First-principles data

crystal & system & functional & remark & result \\
\hline
amorphous HfO₂ with 6.7×10¹⁴ OH/cm² & reaction O-H* + HfCp(NMe2)3 → O-Hf(C5H5)(NMe2)2* + HNMe2 (HfCp(NMe2)3 = (cyclopentadienyl)tris(dimethylamido)hafnium) at a full inhibitor layer of methanethiol (bound by MeSH + OH* → CH3S* + H2O; 3.3 per nm²), less one molecule per cell,, 1.19 nm² cell, gas at 10 Pa & transition-state theory on optB88-vdW//r2SCAN+rVV10 & not checked against measurements; one patch of a glass that a learned potential made; with estimated vibrations & activation energy for reaction out of the adsorbed state from the Arrhenius equation at 250 °C 0.45 eV; log k (base 10, k in s⁻¹) for the surface reaction from the adsorbed state at 250 °C 6.1; log10 γ (γ = reaction probability per collision) at 250 °C -0.4 \\
amorphous Si₃N₄ film surface with NH₂ and NH site densities of 4.3 and 4.3 nm⁻², respectively & reaction N-H* + Ta(NtBu)(NMe2)3 → N-Ta(NtBu)(NMe2)2* + HNMe2 (Ta(NtBu)(NMe2)3 = (tert-butylimido)tris(dimethylamido)tantalum), 1.16 nm² cell, gas at 10 Pa & transition-state theory on HSE06-D3(BJ)//r2SCAN+rVV10 & r2SCAN+rVV10 missed its lab check on sticking probabilities; crowded by its periodic images; its edge-sharing tetrahedra may be unusually reactive; one patch of a glass that a learned potential made; the slab has a lower form & activation energy for reaction out of the adsorbed state from the Arrhenius equation at 250 °C 0.47 eV; log k (base 10, k in s⁻¹) for the surface reaction from the adsorbed state at 250 °C 6.6; log10 of the reverse rate constant in s⁻¹ at 250 °C 6.3; log10 γ (γ = reaction probability per collision) at 250 °C -1.3 \\
methylated a-SiO₂ representing SiOCH, with surface densities of 2.8 nm⁻² for Si-CH₃ and 1.4 nm⁻² for OH & reaction [C4H10O3Si]H* + Ru(EtCp)2 → [C4H10O3Si]Ru(EtCp)* + EtCpH (Ru(EtCp)2 = bis(ethylcyclopentadienyl)ruthenium) at a full inhibitor layer of butyltrihydroxysilane (bound by Si(nBu)(OH)3 → SiC4H11O3* + H*; 2.8 per nm²), less one molecule per cell,, 1.45 nm² cell, gas at 10 Pa & transition-state theory on ωB97M-V//r2SCAN+rVV10 & not checked against measurements; an unconfirmed saddle; one patch of a glass that a learned potential made; the slab may have a lower form; with estimated vibrations & activation energy for reaction out of the adsorbed state from the Arrhenius equation at 250 °C 1.94 eV; log k (base 10, k in s⁻¹) for the surface reaction from the adsorbed state at 250 °C -5.8; log10 of the reverse rate constant in s⁻¹ at 250 °C 9.0; log10 γ (γ = reaction probability per collision) at 250 °C -15.8 \\
amorphous Al₂O₃ with 7.2×10¹⁴ OH/cm² & reaction O-H* + MoF6 → O-MoF5* + HF at a full inhibitor layer of acetic acid (bound by AcOH + OH* → C2H3O2* + H2O; 5.4 per nm²), less one molecule per cell,, 1.11 nm² cell, gas at 10 Pa & transition-state theory on r2SCAN+rVV10 & not checked against measurements; one patch of a glass that a learned potential made; the reference layer relaxed to a lower form; the slab has a lower form; with estimated vibrations & activation energy for reaction out of the adsorbed state from the Arrhenius equation at 400 °C 1.53 eV; log10(ν / s⁻¹) of the reaction out of the adsorbed state at 400 °C 10.3; log k (base 10, k in s⁻¹) for the surface reaction from the adsorbed state at 400 °C -1.2; log10 of the reverse rate constant in s⁻¹ at 400 °C 2.7; log10 γ (γ = reaction probability per collision) at 400 °C -13.4 \\